Simulation summary

Crystal  System  Functional  Remark  Result
bond scission in SiClCH3* yielding SiCH3* + Cl* on Si-terminated HfSi(210) (axes chosen so that b < c < a)  -  rev-vdW-DF2  the saddle has no imaginary mode on a rigid slab  Si–Cl distance in the transition state, breaking bond 2.80 Å; net charge on the adsorbate at the saddle point (Bader partitioning) -0.66 e; zero-point energy correction to the forward activation energy -0.01 eV
cleavage of SiCl4* into SiCl3* + Cl* on a CoSi2(111) slab terminated by Si and pre-covered by 3.6 CO per nm²  cell cross-section 1.12 nm^2  rev-vdW-DF2  -  Si–Cl distance in the transition state, breaking bond 2.38 Å; imaginary frequency of the transition state (magnitude, rigid slab) 145 1/cm; net charge on the adsorbate at the saddle point (Bader partitioning) -0.36 e; zero-point energy correction to the forward activation energy -0.03 eV
the reaction SiCl2I* → SiClI* + Cl* on Si-terminated C49-TiSi2(021) (axes a < c < b)  -  rev-vdW-DF2  the surface itself rearranges; further bonds break past the saddle  Si–Cl distance in the transition state, breaking bond 2.44 Å; imaginary frequency of the transition state (magnitude, rigid slab) 60 1/cm; net charge on the adsorbate at the saddle point (Bader partitioning) -0.91 e